DFT results

- rhombohedral Ge$_4$As$_2$S (R$\bar{3}$m), start: HSE06: G0W0 from HSE06 with spin-orbit coupling G₀W₀ margin of the topological class 0.20 eV, signed inversion gap at the G0W0 level (negative when bands are inverted) -0.97 eV, lasting inversion energy from one-shot GW -0.20 eV
- half-Heusler HfIrBi, start: r²SCAN: G0W0's levels and their symmetry (from r2SCAN, with HSE06's spin-orbit coupling) G₀W₀ margin of the topological class 0.40 eV, signed inversion gap at the G0W0 level (negative when bands are inverted) -0.40 eV
- orthorhombic antimony (Sb) (Cmce), start: HSE06: G0W0 from HSE06 with spin-orbit coupling G₀W₀ margin of the topological class 0.15 eV, signed inversion gap at the G0W0 level (negative when bands are inverted) -0.15 eV, lasting inversion energy from one-shot GW -0.15 eV
- orthorhombic HfAuGa (Pnma), start: HSE06: G0W0 from HSE06 with spin-orbit coupling G₀W₀ margin of the topological class 1.35 eV, signed inversion gap at the G0W0 level (negative when bands are inverted) -1.35 eV, lasting inversion energy from one-shot GW -1.35 eV
- monoclinic ordered Bi$_2$Te$_{2.5}$Se$_{0.5}$ (P2/m), start: HSE06: G0W0 from HSE06 with spin-orbit coupling G₀W₀ margin of the topological class 0.38 eV, signed inversion gap at the G0W0 level (negative when bands are inverted) -0.38 eV, lasting inversion energy from one-shot GW -0.38 eV
- CaMg3Cd2Bi4 (P2/m), start: HSE06: G0W0 from HSE06 with spin-orbit coupling G₀W₀ margin of the topological class 0.63 eV, signed inversion gap at the G0W0 level (negative when bands are inverted) -0.80 eV, lasting inversion energy from one-shot GW -0.63 eV
- AgHg6AlTe8 (P-42m), start: HSE06: G0W0 from HSE06 with spin-orbit coupling G₀W₀ margin of the topological class 0.17 eV, signed inversion gap at the G0W0 level (negative when bands are inverted) 0.17 eV
- rhombohedral SnBi$_2$ (R$\bar{3}$m), start: HSE06: G0W0 from HSE06 with spin-orbit coupling G₀W₀ margin of the topological class 0.02 eV, signed inversion gap at the G0W0 level (negative when bands are inverted) -0.66 eV, lasting inversion energy from one-shot GW -0.02 eV
- BaCaIn4Bi2Sb2 (R-3m), start: HSE06: G0W0 from HSE06 with spin-orbit coupling G₀W₀ margin of the topological class 0.57 eV, signed inversion gap at the G0W0 level (negative when bands are inverted) -0.75 eV, lasting inversion energy from one-shot GW -0.57 eV
- HfTe2Se3 (Cmcm), start: HSE06: G0W0 from HSE06 with spin-orbit coupling G₀W₀ margin of the topological class 0.44 eV, signed inversion gap at the G0W0 level (negative when bands are inverted) 0.44 eV, lasting inversion energy from one-shot GW 0.44 eV
- tetragonal In$_4$SnSb$_2$Se (I$\bar{4}$2m), start: r²SCAN: G0W0's levels and their symmetry (from r2SCAN, with HSE06's spin-orbit coupling) G₀W₀ margin of the topological class 0.02 eV, signed inversion gap at the G0W0 level (negative when bands are inverted) -0.02 eV
- rhombohedral Sb$_2$Te$_2$S (R$\bar{3}$m), start: HSE06: G0W0 from HSE06 with spin-orbit coupling G₀W₀ margin of the topological class 0.12 eV, signed inversion gap at the G0W0 level (negative when bands are inverted) 0.12 eV
- rhombohedral thallium bismuth telluride (TlBiTe$_2$) (R$\bar{3}$m), start: HSE06: G0W0 from HSE06 with spin-orbit coupling G₀W₀ margin of the topological class 0.29 eV
- tetragonal HgSnAs$_2$ (I$\bar{4}$2d), start: HSE06: G0W0 from HSE06 with spin-orbit coupling G₀W₀ margin of the topological class 0.10 eV, signed inversion gap at the G0W0 level (negative when bands are inverted) -0.63 eV, lasting inversion energy from one-shot GW -0.10 eV
- rhombohedral CaSn$_2$As$_2$ (R$\bar{3}$m), start: HSE06: G0W0 from HSE06 with spin-orbit coupling G₀W₀ margin of the topological class 0.01 eV, signed inversion gap at the G0W0 level (negative when bands are inverted) 0.01 eV
- In3SnGeSbAs2 (R3m), start: HSE06: G0W0 from HSE06 with spin-orbit coupling G₀W₀ margin of the topological class 0.18 eV